DFT results

ZrTe3, sheet / r2SCAN / lattice constant a 3.989 Å / lattice constant b 5.982 Å / height between the outermost atoms 6.755 Å
InAl5As6(100) surface in C2, no. 5, 6.1 Å thick film / HSE06 / calculated band gap 1.1 eV
Cs2TlSb(010) surface in P2_1/m, no. 11, 7.1 Å thick film / HSE06 / calculated band gap 0.7 eV
Co3In2O8 in C2/m, no. 12, Va_In^0 defect, simulation box of 26 atoms / r2SCAN / mean outward shift of the defect site's first shell of neighbours 0.118 Å / largest shift of a host atom 0.174 Å
Rb4HfTe4(110) surface in I-42m, no. 121, 15.7 Å thick film / PET-MAD-S 1.6 (machine-learned potential) / surface energy 0.2 J/m²
orthorhombic CoSe2 in Pnnm, (010) surface, 8.6 Å film / PBEsol / work function 5.1 eV
MgZrRuRh in P4mm, no. 99, Zr_Rh^0 defect, 32-atom simulation cell, with respect to the elemental phases / HSE06 (remark: doubtful: it includes the strain energy of another functional's geometry) / defect formation energy 2.3 eV
Ga3AlNAs3 in Pmm2, no. 25, O_i^0 defect, 32-atom simulation cell, with respect to the elemental phases / SevenNet-0+D3(BJ) (machine-learned potential) / defect formation energy -2.3 eV
Sc2ZrN2 in R-3m, no. 166, Hf_Sc defect, 1-in-14 replacement / HSE06 / substitution energy 0.4 eV
GeCr2VSe4S2 in P1, no. 1 / PBEsol+DMFT / largest lasting moment of a d shell in the paramagnet 3.094 μB / largest instantaneous moment of a d shell 3.345 μB
SrCuAsF in P4/nmm / PET-MAD-S 1.6 (machine-learned potential) / energy of formation -2.0 eV per atom
Nb5Se4 in I4/m, no. 87 / r2SCAN / density of states within about 0.4 eV of the Fermi level 0.528 states/eV per atom
Sc5As4Se(110) surface in I4/m, no. 87, 6.0 Å thick film / BEEF-vdW (remark: doubtful: it includes the strain energy of another functional's geometry) / surface energy 1.1 J/m²
TiPt5 in Cmmm, no. 65 / PET-MAD-S 1.6 (machine-learned potential) (remark: without LO-TO splitting) / top optical phonon 239 cm⁻¹
Hf2CSe in P63/mmc, neutral Se-on-C antisite, 32-atom cell, from the pure elements / r2SCAN+SOC (remark: doubtful: it includes the strain energy of another functional's geometry) / defect formation energy 2.5 eV
Hg2Mo2O7 in P2/c, V substituting for Mo, 1 in 8 / r2SCAN (remark: doubtful: the cells may differ in a second way, such as a distortion that only some of them made, so their differences needn't come from the stated change) / calculated widest gap near the Fermi level 1.967 eV
RuPt2 in I4/mmm, (001) surface, 5.8 Å film / optB88-vdW (remark: doubtful) / density of states within about 0.2 eV of the Fermi level 1.448 states/eV per atom
MoRh2 in P21/m / BEEF-vdW / density of states within about 0.4 eV of the Fermi level 0.813 states/eV per atom
Pt3TeS2Se3 in P3m1, neutral Se interstitial, 36-atom cell / HSE06+D3(BJ) / density of states within about 0.4 eV of the Fermi level 0.137 states/eV per atom
Y2PdGa in Fm-3m, (110) surface, 12.4 Å film / rMS-RPBEl / work function 3.3 eV
TiNbMo2 in F-43m, no. 216 / HSE06 / density of states within about 0.4 eV of the Fermi level 0.930 states/eV per atom
MoNi2Si3 in Pmc2_1, no. 26 / vdW-DF-cx / density of states within about 0.4 eV of the Fermi level 0.268 states/eV per atom
GdTlSe2 in R-3m / HSE06 / net moment 1.8 μB per atom
MnFeSi in P3m1, no. 156 / optPBE-vdW (remark: not the ground state) / calculated gap between filled and empty levels 0.000 eV